{"formula": "AgAuSn", "sg": "I4/mmm, no. 139", "case": "[110] axis strained uniaxially by -3%", "xc": "DFT-PBEsol", "remark": "doubtful", "energy difference ΔE with respect to the unstrained lattice [meV per atom]": 5.103}
{"formula": "Pt4PbBi2Sb", "sg": "Pmm2", "case": "-1.5% biaxial strain in the (001) plane", "xc": "SevenNet-l3i5 (machine-learned potential)", "energy difference ΔE with respect to the unstrained lattice [meV per atom]": 4.098, "avg. in-plane stress (+ = tension) [GPa]": -1.941}